Compound, Symmetry, Functional, Remark, "E_mix (ref. NbWS₃Te and NbWS₃Se, both Pmm2) [meV atom⁻¹]"
Nb₂W₂S₆TeSe, Pm, PET-OMat-S (machine-learned potential), doubtful: it includes the strain energy of another functional's geometry, -0.026